When the 2D heterostructure PtSTe/MoSSe is calculated with r2SCAN+rVV10 with HSE06 band edges, the ΔEc (PtSTe relative to MoSSe) is -0.132 eV.
When the 2D heterostructure GaSe/WTe2 is calculated with r2SCAN+rVV10 with HSE06 band edges, the ΔEc (GaSe relative to WTe2) is 0.231 eV.